[hybrid DFT (HSE06)] rock-salt lead selenide, -2.4% uniaxial strain parallel to [111]: calculated minimum direct band gap = 0.737 eV, total energy per atom referenced to zero strain = 2.640 meV atom⁻¹, uniaxial stress σ (positive in tension) = -1.171 GPa [expt.: unstrained PbSe (rocksalt, Fm-3m): smallest direct gap 0.29 eV (300 K, direct)]
[HSE06+D3] Au2N2C2SO (Pm), +3% isotropic strain within the (001) plane: calculated minimum direct band gap = 3.418 eV
[DD-PBE0] Sr4As2HBr (R-3m): calculated minimum direct band gap = 2.600 eV
[DFT (r2SCAN)] TiRuAl2 (F-43m), +2.4% biaxial strain in the (001) plane, other dimensions held: calculated minimum direct band gap = 0.542 eV
[PBE0+SOC] Be2Zn3S4Se (I-4m2): calculated minimum direct band gap = 4.502 eV
[DFT (LDA)] copper(I) tetracyanoborate (P-43m), -2.4% isotropic strain within the (001) plane: calculated minimum direct band gap = 3.431 eV
[hybrid DFT (HSE06)] sodium bismuth fluoride (P4/mmm): calculated minimum direct band gap = 6.535 eV
[GW (G₀W₀@r²SCAN)] MgAl2Se4 (I-42m): calculated minimum direct band gap = 3.845 eV
[TASK] ordered Ba0.5Sr0.5PtO3 (Amm2), keeping the BaCaPt2O6 lattice: calculated minimum direct band gap = 1.331 eV
[r²SCAN+D3(BJ)] ordered Mg0.25Zn0.75Se0.5Te0.5 (P3m1), -2.4% isotropic strain within the (0001) plane: calculated minimum direct band gap = 1.231 eV
[r²SCAN+D3(BJ)-ATM] yttrium niobate (I4_1/amd), sheared by +1.5% between the [100] and [001] axes: calculated minimum direct band gap = 4.606 eV [expt.: unstrained YNbO4 (C2/c): band gap 4.1 eV]
[DFT (PBEsol)] Sr2MgTeO6 (C2/m): calculated minimum direct band gap = 2.661 eV